Computed values

compound  case  functional  remark  ¹⁷O quadrupole coupling C_Q (eQV_zz/h) [MHz]
amorphous gallium zinc oxide with an atomic Ga:Zn ratio of 1:1  O atom (bonded to 1 Ga and 3 Zn; 3.03 Å from the defect) at an O vacancy (charge 0; the missing O was bonded to 2 Ga and 2 Zn; nearest metals Ga at 1.2 Å, Ga at 1.6 Å, Zn at 2.4 Å, Zn at 2.4 Å and Zn at 3.4 Å)  HSE06 on r2SCAN geometries  such values missed their lab check; a learned potential made the glass  -2.67